Computed values

Compound	Symmetry	Theory	Elastic constant (C11) [GPa]	Elastic constant (C12) [GPa]	Elastic constant (C13) [GPa]	Elastic constant (C33) [GPa]	Elastic constant (C44) [GPa]
titanium cobalt telluride (Ti6CoTe2)	P-62m, no. 189	r²SCAN	224	101	79.9	202	78.9